DFT results

RPBE on rescaled r2SCAN geometries gives a free-standing 0.62 nm diameter [100] nanowire of W (Im-3m) (6 atoms per repeat) (remark: not checked against measurements) an E − E_bulk per atom at 0 K of 2.086 eV atom⁻¹ and an effective surface energy γ_eff at 0 K (excess energy per nominal area) of 3.19 J m⁻².

PBEsol on rescaled r2SCAN geometries predicts that a free-standing 4.98 nm thick (111) film of Ag (Fm-3m) (21 atomic layers) (remark: not checked against measurements) has an E − E_bulk per atom at 0 K of 0.042 eV atom⁻¹ and an effective surface energy γ_eff at 0 K (excess energy per nominal area) of 0.99 J m⁻².